gaseous Ir(CO)⁺, triplet, cation of: carbonyliridium by ωB97X-D3(BJ) -> harmonic wavenumber (mode 1 of 4 in ascending order) 395 cm-1, harmonic wavenumber (mode 2 of 4 in ascending order) 396 cm-1, harmonic wavenumber (mode 3 of 4 in ascending order) 490 cm-1, harmonic wavenumber (mode 4 of 4 in ascending order) 2277 cm-1
α-cristobalite SiO2(101) with 4.9 single silanols per nm², band of the bend of OH bonded to Si (the highest in wavenumber of 3 such; one mode per cell) at the reacting site after the step O-H* + Si(nPr)(OMe)3 → O-Si(nPr)(OMe)2* + MeOH, 1.6 nm² cell by rev-vdW-DF2 (remark: such values missed their lab check in r2SCAN+rVV10; the product may have lower forms) -> harmonic wavenumber 1045 cm-1
silicon (100)-(2×1) surface with one NH2 group and one hydrogen atom per dimer and the groups lined up on one side of the row, band of the rock of NH2 bonded to Hf and Si (one mode per cell) at the reacting site after the step N-H* + HfCl4 → N-HfCl3* + HCl, in-plane cell area of 1.2 nm² by r2SCAN+rVV10 (remark: the product may have lower forms) -> harmonic wavenumber 576 cm-1, harmonic wavenumber with D in place of H 480 cm-1
wurtzite GaN (P63mc), Mg on Ga's site next to Sc on Ga's site, charge -1, Cs symmetry, local vibrational mode: the 3rd highest of 3, in a phonon gap by HSE06 at r2SCAN's lattice (remark: its lab check passed, but had no case like this) -> harmonic wavenumber 369 cm-1
AlN(10-10), with one NH2 on each top Al and one H on each top N, band of the rock of NH2 bonded to Al (6 modes per cell), 0.9 nm² cell by PBEsol -> harmonic wavenumber (intensity-weighted mean) 729 cm-1
β-Ga2O3 (#12), H_i–N_O, charge 0, at a 3-fold site of O, Cs symmetry, local vibrational mode: the highest of 3, mainly a stretch of N-H by RPBE at r2SCAN's lattice -> harmonic wavenumber 3144 cm-1
monoclinic HfO2, H_i–F_O, charge -2, at a 4-fold site of O, C1 symmetry, local vibrational mode: the 3rd highest of 3 by PBEsol at r2SCAN's lattice -> harmonic wavenumber 915 cm-1
gaseous NiHCl⁻, doublet, anion of: chlorohydridonickel by ωB97X-D3(BJ) -> harmonic wavenumber (mode 1 of 4 in ascending order) 321 cm-1, harmonic wavenumber (mode 2 of 4 in ascending order) 450 cm-1, harmonic wavenumber (mode 3 of 4 in ascending order) 450 cm-1, harmonic wavenumber (mode 4 of 4 in ascending order) 1720 cm-1
gaseous CoHF2, name: difluorohydridocobalt by ωB97X-D3(BJ) -> harmonic wavenumber (mode 1 of 6 in ascending order) 193 cm-1, harmonic wavenumber (mode 2 of 6 in ascending order) 212 cm-1, harmonic wavenumber (mode 3 of 6 in ascending order) 619 cm-1, harmonic wavenumber (mode 4 of 6 in ascending order) 658 cm-1, harmonic wavenumber (mode 5 of 6 in ascending order) 795 cm-1, harmonic wavenumber (mode 6 of 6 in ascending order) 2011 cm-1
zinc-blende GaAs (F-43m), N on As's site next to a vacancy of As, charge -1, C1 symmetry, local vibrational mode: the highest of 3 by HSE06 at r2SCAN's lattice -> harmonic wavenumber (64-site cell, one k-point) 478 cm-1
alpha-Al2O3, C_O–C_O, charge -2, C1 symmetry, local vibrational mode: the highest of 2 found about its light atoms, shared by the defect's C and C by HSE06 at r2SCAN's lattice (remark: its lab check passed, but had no case like this) -> harmonic wavenumber 1004 cm-1
H-terminated Ge(001)-(2×1), band of the bend of H bonded to two Ge (mixed with the bend of GeH bonded to two Ge; the lower in wavenumber of 2 such; one mode per cell) at the reacting site after the step H* + H* → H2(g) (with both atoms from the first of two neighbouring top atoms that aren't dimerised (GeH-H and GeH-H); each site atom also has an outer H), in-plane cell area of 2.6 nm² by PBEsol (remark: the product may have lower forms) -> harmonic wavenumber 480 cm-1
gaseous SeO3, name: selenium trioxide by ωB97X-D3(BJ) -> harmonic wavenumber (mode 1 of 6 in ascending order) 289 cm-1, harmonic wavenumber (mode 2 of 6 in ascending order) 369 cm-1, harmonic wavenumber (mode 3 of 6 in ascending order) 369 cm-1, harmonic wavenumber (mode 4 of 6 in ascending order) 978 cm-1, harmonic wavenumber (mode 5 of 6 in ascending order) 1089 cm-1, harmonic wavenumber (mode 6 of 6 in ascending order) 1089 cm-1
beta-Si3N4, H_i–P_Si, charge 0, Cs symmetry, local vibrational mode: the 2nd highest of 3 by PBEsol at r2SCAN's lattice (remark: may lie within the host's longitudinal optical band) -> harmonic wavenumber 1119 cm-1
zincite (ZnO), H_i–N_O, charge 0, Cs symmetry, local vibrational mode: the highest of 3, mainly a stretch of N-H by HSE06 at r2SCAN's lattice -> harmonic wavenumber 3363 cm-1
gaseous W(NO)⁺, quintet, cation of: nitrosyltungsten by ωB97X-D3(BJ) (remark: a ground state's spin is unsure) -> harmonic wavenumber (mode 1 of 4 in ascending order) 348 cm-1, harmonic wavenumber (mode 2 of 4 in ascending order) 357 cm-1, harmonic wavenumber (mode 3 of 4 in ascending order) 527 cm-1, harmonic wavenumber (mode 4 of 4 in ascending order) 1772 cm-1
gaseous GaH3, name: gallium trihydride by ωB97X-D3(BJ) -> harmonic wavenumber (mode 1 of 6 in ascending order) 736 cm-1, harmonic wavenumber (mode 2 of 6 in ascending order) 777 cm-1, harmonic wavenumber (mode 3 of 6 in ascending order) 777 cm-1, harmonic wavenumber (mode 4 of 6 in ascending order) 2005 cm-1, harmonic wavenumber (mode 5 of 6 in ascending order) 2005 cm-1, harmonic wavenumber (mode 6 of 6 in ascending order) 2015 cm-1
2H-WS2, H_i–H_i, 2H polytype, at the measured lattice, charge 0, C2h symmetry, local vibrational mode: the 3rd highest of 5, mainly a rattling of the whole H2 molecule by RPBE -> harmonic wavenumber 661 cm-1
gaseous TaHCl2⁻, quartet, anion of: dichlorohydridotantalum by ωB97X-D3(BJ) (remark: a ground state's spin is unsure) -> harmonic wavenumber (mode 1 of 6 in ascending order) 64 cm-1, harmonic wavenumber (mode 2 of 6 in ascending order) 126 cm-1, harmonic wavenumber (mode 3 of 6 in ascending order) 303 cm-1, harmonic wavenumber (mode 4 of 6 in ascending order) 312 cm-1, harmonic wavenumber (mode 5 of 6 in ascending order) 415 cm-1, harmonic wavenumber (mode 6 of 6 in ascending order) 1647 cm-1
cubic Y2O3 (Ia-3), Ge on Y's site next to N on O's site, charge +4, C1 symmetry, local vibrational mode: the 3rd highest of 4 found about its light atoms by r2SCAN (remark: its lab check passed, but had no case like this) -> harmonic wavenumber 682 cm-1, harmonic wavenumber (¹⁵N in place of ¹⁴N at the defect's N) 676 cm-1, harmonic wavenumber (¹⁸O in place of ¹⁶O at a nearby O) 660 cm-1
gaseous MoH2⁺, sextet, rearranged, cation of: molybdenum dihydride by ωB97X-D3(BJ) -> harmonic wavenumber (mode 1 of 3 in ascending order) 905 cm-1, harmonic wavenumber (mode 2 of 3 in ascending order) 936 cm-1, harmonic wavenumber (mode 3 of 3 in ascending order) 4017 cm-1
gaseous InFBr2⁻, doublet, anion of: dibromofluoroindium by ωB97X-D3(BJ) -> harmonic wavenumber (mode 1 of 6 in ascending order) 54 cm-1, harmonic wavenumber (mode 2 of 6 in ascending order) 103 cm-1, harmonic wavenumber (mode 3 of 6 in ascending order) 107 cm-1, harmonic wavenumber (mode 4 of 6 in ascending order) 203 cm-1, harmonic wavenumber (mode 5 of 6 in ascending order) 217 cm-1, harmonic wavenumber (mode 6 of 6 in ascending order) 495 cm-1
bare Ru(0001), band of the in-plane vibration of H bonded to three Ru (the lower in wavenumber of 2 such; one mode per cell) at the reacting site after the step H2O → OH* + H* (H2O dissociates at a bond to H), 1.0 nm² cell by PBEsol (remark: such values missed their lab check in r2SCAN+rVV10; the product may have lower forms) -> harmonic wavenumber 799 cm-1
rutile GeO2 (#136), point defect H_i, charge +1, Cs symmetry, local vibrational mode: the highest of 4, mainly a stretch of O-H by HSE06 at r2SCAN's lattice (remark: rough, as the stretch pulls hard on its neighbours) -> harmonic wavenumber 3384 cm-1